Simulation summary

gunningite (ZnSO₄·H₂O)
functional: PBE
computed band gap: 4.30 eV

rhombohedral CuFe₂O₄ (copper ferrite) (R3m, rhombohedral)
functional: r2SCAN
volume per atom: 10.4 Å^3/atom

orthorhombic VIr
functional: PBE
G: 117.3 GPa
Young's modulus of elasticity: 308 GPa

monoclinic WReNi₂Ir₂ (P2₁/m, monoclinic)
functional: r2SCAN
magnetic moment: 0.00 Bohr magnetons per atom